Simulation summary

## one K atom on free-standing monolayer GaSe with one Se vacancy in the upper face
rev-vdW-DF2 on r2SCAN+rVV10 geometries results
remark: the same calculation in r2SCAN+rVV10 missed its lab check
E_b at the lowest-energy site, relative to the free atom (positive = bound): 1.98 eV
lowest-energy-site energy with respect to an adatom on the pristine monolayer: -0.72 eV

## an O vacancy with added N near the interface of amorphous HfO2 on amorphous In3GaZn2O8, 0.0 Å into the amorphous HfO2 from interface 2
HSE06 results
remark: one site in one model; shallow levels aren't counted; includes a wider rearrangement of the stack
lowest-formation-energy charge state with the Fermi level at the valence band edge of amorphous In3GaZn2O8: 4 e
q(E_F = E_CBM), a-In3GaZn2O8: -1 e

## methylated silica glass (SiCOH) with three Si atoms for every two methyl groups (simulation cell Si27C18O45H54), one Ar atom, at one cell's bottleneck, centred 1.14 Å from the nearest atom of the undisturbed glass, closest contact Ar to H 2.66 Å
r2SCAN+rVV10 results
remark: the glass is a bond-switching model
length of the diffusive jump over the energy barrier: 6.5 angstrom
greatest start-to-end displacement of an atom of the glass matrix in the activated hop: 2.3 angstrom
activation energy for that single hop out of the shallower well (coarser computational settings): 0.61 eV
hopping barrier for that one jump from its deeper minimum, using coarser settings: 0.71 eV

## AlMe3 adsorbed on amorphous Al2O3 with 7.2 OH per nm², coverage 0.90 per nm², reacted: split into AlC2H6 (on O) and CH3 (on Al), 1 Al-C bond opened
rev-vdW-DF2//r2SCAN+rVV10 results
remark: not checked against measurements; one small patch, and a learned potential made the glass; counts from the monomer, though the vapour can be largely dimers; the surface is metastable, as it has a lower form; other products may be lower
reactive adsorption energy from the gas (negative if exothermic): -1.70 eV

## bare NiSi(010), in the setting Pnma, whose b is the shortest axis, Ta atom (bonded to 5 Cl, and to 2 Ni and Si of the surface) of intact adsorbed TaCl5, coverage 0.89 per nm²
r2SCAN ΔSCF on r2SCAN+rVV10 geometries results
remark: its lab check passed, but had no case like this; the thin slab distorts; the surface is metastable, as it has a lower form; its calibration, in a metal, may not carry over; at best metastable, as a reacted form is lower; less sure for a transition metal in a compound
tantalum 4f7/2 electron binding energy below the Fermi level after calibration against a single experimental peak: 25.00 eV

## amorphous In-Ga-Zn oxide (In:Ga:Zn = 1:3:6), O atom (of those within 4 Å) whose 1s level changes most at an O vacancy (charge 0)
r2SCAN with a full core hole results
remark: such values missed their lab check; a learned potential made the glass; some sites may ionize in a larger cell; some sites include a lasting rearrangement of the glass
defect-induced shift of the O K-edge XANES centroid for the same atom (mean of 17 sites): -0.03 eV
shift in the center of gravity of the O K-edge absorption spectrum relative to the same atom in the defect-free structure, lowest value among 17 sites: -0.24 eV
shift of the intensity-weighted mean energy of the oxygen K-edge absorption from the same atom's defect-free value, maximum over 17 sites: 0.25 eV
variability (1 SD) of the shift in the intensity-weighted mean energy of the O K-edge absorption across 17 sites: 0.14 eV
shift of the intensity-weighted mean energy of the oxygen K-edge absorption from the same atom's defect-free value, averaged across the 3 sites where the absorber is bound to 2 Ga and 1 Zn: -0.01 eV
shift of the intensity-weighted mean energy of the oxygen K-edge absorption from the same atom's defect-free value, averaged across the 6 sites where the absorber is bound to 1 Ga and 3 Zn: -0.05 eV

## non-crystalline In–Ga–Zn oxide with [In]:[Ga]:[Zn] = 5:1:3, In atom (neighbours O at 2.07, 2.10, 2.15, 2.16 and 2.17 Å; nearest metal Zn at 2.97 Å; 5.2 Å from the defect) at an O vacancy (charge +1; the missing O was bonded to 2 In and 2 Zn; nearest metals Zn at 2.0 Å, Zn at 2.0 Å, In at 2.5 Å, In at 2.7 Å and Zn at 2.8 Å)
r2SCAN results
remark: not checked against measurements; a learned potential made the glass; it may ionize in a larger cell; this method's Ga and In couplings were 30 to 70% too small in two measured radicals; the isotropic part lacks core polarization; this form is never the stable one in HSE06
isotropic ¹¹⁵In HFCC: 102 MHz
smallest-magnitude eigenvalue of the In-115 hyperfine matrix: 100 MHz
¹¹⁵In hyperfine coupling tensor principal component (intermediate in magnitude): 100 MHz
principal value of A(¹¹⁵In) with the largest magnitude: 107 MHz

## gas-phase reaction Hf(MeCp)2Me(OMe) + HF → Hf(MeCp)2F(OMe) + CH4
ωB97M(2)//PBE0-D3(BJ) results
reaction enthalpy at 298 K: -203.5 kJ/mol

## Y-O bond breaking by H2O2(aq), without O-O scission, in Y2O3 modeled as an YF2(H2O)-OY(OH)2(H2O) cluster, 3 further explicit waters, etchant at 1 mol/L, a path on which the metal first binds the new group
ωB97M-V/SMD//B3LYP-D4 results
remark: this method missed its lab check; the change with temperature is unreliable; the metal has fewer neighbors than in many solids, so may react far more easily than its film; the metal may hold too few waters; ωB97M-V's barriers on metals are below measured ones; forms with a further bridge, which can be much lower, were left out
ΔG‡(80 °C, largest rise from reactants or any earlier minimum): 44.5 kJ/mol
log10 of the pseudo-first-order Eyring rate constant per bond in s⁻¹ at 80 °C and 1 mol/L etchant: 6.3

## quartz (silicon dioxide) (P3221), Se on the O site, charge +1, spin 1/2, about C1 symmetry, nucleus: O with 2 Si at 1.62 to 1.63 Å, 3.25 Å from the atom with the most spin
PBEsol on HSE06 geometries results
¹⁷O isotropic hyperfine coupling constant: -9.48 MHz
¹⁷O anisotropic HFCC A_aniso (A∥ = A_iso + 2A_aniso): -3.53 MHz
eQV_zz/h at the ¹⁷O nucleus: -4.96 MHz
spin density integrated over the atom's Voronoi cell: 0.029 electrons

## dissociation of CO2* into CO* and O* on the Si-terminated (112) surface of tetragonal MoSi2 precovered with 12.1 O atoms/nm², 1.24 nm² cell
harmonic transition-state theory on RPBE//rev-vdW-DF2 results
remark: the surface itself rearranges; the layer rearranges into a higher form than its reference, and a lower one may exist; the layer has a lower arrangement that the search missed; the barrier may be too high, as the path starts above the reactants' lowest state; may include a further rebuilding of the surface
log10 of the backward rate constant in site⁻¹ s⁻¹ at 300 °C and unit coverages: 3.7

## Al0.67Sc0.33N (wurtzite), La content 4.17% of cation sites, stress-free, one quasi-random Al30Sc16La2N48 cell
PBEsol results
remark: the same calculation in r2SCAN+rVV10 missed its lab check
ε_xx^∞ (x ⊥ c): 5.69
ε_∞ parallel to c: 5.92

## β-trisilicon tetranitride, Ti on the Si site neighboring a H interstitial, charge -2, Cs symmetry, local vibrational mode: the highest of 7
r2SCAN results
harmonic vibrational frequency: 1734 cm^-1
harmonic wavenumber for a supercell of 84 lattice sites with single-k-point sampling: 1749 cm^-1
harmonic vibrational frequency with one ¹⁴N atom 2.12 Å from the defect's H replaced by ¹⁵N: 1733 cm^-1

## zinc-blende SiGe (F-43m), vacancy of Si next to interstitial H, an ordered alloy, charge -2, spin 1/2, about Cs symmetry
r2SCAN on HSE06 geometries results
total spin population on the Ge atoms: 0.59 electrons
total spin population on the H atoms: 0.03 electrons
total spin population on the Si atoms: 0.38 electrons

## NClBr⁺ + Cl dissociation pathway of isolated NCl2Br⁺
ωB97M-V//ωB97X-D3(BJ) results
remark: not checked against measurements
fragmentation energy at 0 K: 2.03 eV

## the gas-phase dissociation ScH3 → ScH2 + H
CCSD(T)//ωB97X-D3(BJ) results
remark: not checked against measurements
D_0: 3.11 eV